According to r²SCAN with HSE06 band edges, Ni3B in contact with diamond(110) (remark: this method failed its lab check) has a φBn of 4.25 eV and a φBp of 1.05 eV.
According to r²SCAN with HSE06 band edges, Zr3Cu4Si2 in contact with CdSe(000-1) (remark: this method failed its lab check) has a φBn of 0.06 eV and a φBp of 1.36 eV.
According to r²SCAN+rVV10 with HSE06 band edges, Fm-3m SrO(100) on Fm-3m Cs2ZrCl6(100) has an Ev(film) - Ev(substrate) of 2.11 eV and an Ec(film) - Ec(substrate) of 1.97 eV.
At the DFT-r2SCAN level, crystalline V3ZrN4 on amorphous ZrO2 with 7 O/nm² between them (remark: a learned potential made the glass) shows a separated-electrode WF of 5.304 eV.
At the r²SCAN+rVV10 with HSE06 band edges level, the orthorhombic Ag2BaSnSe4(001)/orthorhombic ScAlN2(110) [wurtzite (10-10)] interface shows an Ev(film) - Ev(substrate) of 1.40 eV and an Ec(film) - Ec(substrate) of -1.94 eV.
According to r²SCAN+rVV10, hexagonal Hf2S(0001) deposited on trigonal Te(10-10) (remark: this method failed a lab check: work of separation) has a work of separation of 3.37 J/m^2.
At the r²SCAN+rVV10 level, hexagonal ZrNi3(0001) deposited on rhombohedral PdCoO2(0001) shows a work of separation of 4.80 J/m^2, a smallest cross-interface atomic separation of 2.41 Å and a contact potential across the interface of 0.17 eV.
At the r²SCAN+rVV10 level, tetragonal CdGeAs2(110) deposited on tetragonal AgInS2(110) shows a work of separation of 1.24 J/m^2, a min. cross-interface atomic distance of 2.30 Å and an interfacial dipole of -0.37 eV.
According to r²SCAN with HSE06 band edges, Nb3Ga2 on N-terminated diamond(001) (remark: this method failed its lab check) has a φBn of 3.85 eV and a φBp of 1.45 eV.
According to r²SCAN with HSE06 band edges, Os in contact with AlGaSb2(001) (remark: this method failed a lab check: a barrier's change between two contacts on one III–V crystal; this method failed a lab check: a barrier's change between two nitrides or other such compounds on Si or Ge) has a φBn of 0.49 eV and a φBp of 0.36 eV.
According to r²SCAN+rVV10 with HSE06 band edges, the hexagonal Tm(0001)/cubic CdTe(110) interface (remark: this method failed a lab check: a barrier's change between two metals on one substrate; 4f levels left out) has a φBn of 0.03 eV and a φBp of 1.26 eV.
At the r²SCAN+rVV10 level, hexagonal PtSn(10-10) deposited on cubic LaMg2(111) shows a work of separation of 2.49 J/m^2, a smallest cross-interface atomic separation of 2.75 Å and a contact potential across the interface of 1.41 eV.
According to r²SCAN+rVV10 with HSE06 band edges, P-3m1 ZrTe2(0001) on F-43m CdS(111)A (remark: this method failed a lab check: a barrier's change between two metals on one substrate) has a φBn of 1.67 eV and a φBp of 0.44 eV.
According to r²SCAN+rVV10, L12 Ni3Si(100) deposited on tetragonal ZrO2(001) (remark: this method failed a lab check: work of separation) has a work of separation of 2.00 J/m^2.
According to r²SCAN+rVV10, cubic CuBr(110) deposited on cubic GaN(110) has a work of separation of 0.83 J/m^2, a smallest cross-interface atomic separation of 1.85 Å and an interfacial dipole of 1.15 eV.
According to r²SCAN+rVV10 with HSE06 band edges, Fm-3m MgO(100) on Pm-3m KHgF3(100) has an Ev(film) - Ev(substrate) of 0.96 eV and an Ec(film) - Ec(substrate) of 5.48 eV.